Calculated properties

formula  case  method  remark  Zn 2p3/2 binding energy shift relative to the substrate peak [eV]  initial-state contribution to the substrate-referenced zinc 2p3/2 binding-energy shift [eV]  final-state (screening) contribution to the Zn 2p3/2 binding energy shift from the substrate line [eV]
clean amorphous InGaZnO₄ surface  surface Zn atom (bonded to 3 O, and to N of the adsorbate; 1.2 Å below the adsorbate-free surface's top heavy atom) beside reacted Ti(NMe2)4 (split into C6H18N3Ti (on O and Zn) and C2H6N (on Ga)), surface coverage 0.86 nm⁻²  r2SCAN ΔSCF on r2SCAN+rVV10 geometries  its lab check passed, but had no case like this; one small patch, and a learned potential made the glass; other products may be lower  0.30  0.47  -0.17